Simulation summary

PET-OMat-S+D3(BJ) (machine-learned potential) gives monoclinic InCl2Br (space group C2/m, no. 12) (+4.5% shear strain between [010] and [001]) (remark: without LO-TO splitting) a highest zone-center phonon frequency of 269 cm⁻¹.

PBEsol gives Ta6Ag3Au (space group Amm2) a volume of 17.2 Å³ per atom.